First-principles data

Crystal  Theory  Remark  Result
zinc-blende BeTe(110)/cubic FeSi(110) interface  r2SCAN+rVV10  -  work per unit area to separate the interface into two free surfaces 1.12 J/m2; shortest nearest-neighbor distance across the interface 2.18 Å; interface dipole Δ -0.48 eV
Nb(110) bonded to HfO2(−111) (baddeleyite type)  r2SCAN+rVV10  -  film–substrate separation 1.53 Å
1L-PtSTe/1L-GaSe  r2SCAN+rVV10  -  E_b 12.96 meV/Å^2; interfacial distance 3.795 Å; interface dipole Δ 0.011 eV
β′-TaRu(101)/orthorhombic BaCO3(100) interface  r2SCAN+rVV10  this method failed a lab check: work of separation  work per unit area to separate the interface into two free surfaces 1.31 J/m2
orthorhombic Y4C5(010)/monoclinic Y2GeO5(20-1) contact  r2SCAN+rVV10 with HSE06 band edges  this method failed a lab check: a barrier's change between two metals on one substrate  n-type SBH 1.06 eV; p-type SBH 4.80 eV
In0.125Ga0.875Sb/GaSb heterostructure (substrate: InAs0.6875P0.3125(001))  HSE06 + SOC  -  E_c(GaSb) - E_c(In0.125Ga0.875Sb) 0.109 eV; E_v(In0.125Ga0.875Sb) - E_v(GaSb) 0.051 eV; theoretical band gap E_g of In0.125Ga0.875Sb 0.501 eV; theoretical band gap E_g of GaSb 0.662 eV
Sn in contact with BeTe(110)  r2SCAN with HSE06 band edges  this method failed a lab check: a barrier's change between two contacts on one III–V crystal; this method failed a lab check: a barrier's change between two nitrides or other such compounds on Si or Ge  n-type SBH 1.63 eV; p-type SBH 0.78 eV
cubic SrTe(100) grown on trigonal SrMg2N2(0001)  r2SCAN+rVV10 with HSE06 band edges  -  E_v(SrTe) - E_v(SrMg2N2) -0.48 eV; E_c(SrTe) - E_c(SrMg2N2) -1.23 eV
P-6m2 NbN(10-10) on P-1 In4Sn3O12(001)  r2SCAN+rVV10 with HSE06 band edges  this method failed a lab check: a barrier's change between two metals on one substrate  n-type SBH -0.66 eV; p-type SBH 3.44 eV
cubic YP(100)/hexagonal BN(0001) interface  r2SCAN+rVV10  -  shortest nearest-neighbor distance across the interface 3.72 Å; interface dipole Δ 0.34 eV
Zn0.3125Mg0.6875S0.25Se0.75/Ge heterostructure (substrate: Ge(110))  HSE06 + SOC  this method failed a lab check: barrier for electrons  E_c(Ge) - E_c(Zn0.3125Mg0.6875S0.25Se0.75) -0.237 eV
orthorhombic YF3(111)/tetragonal SnO2(100) interface  r2SCAN+rVV10  -  work per unit area to separate the interface into two free surfaces 1.45 J/m2; shortest nearest-neighbor distance across the interface 2.08 Å; interface dipole Δ -0.74 eV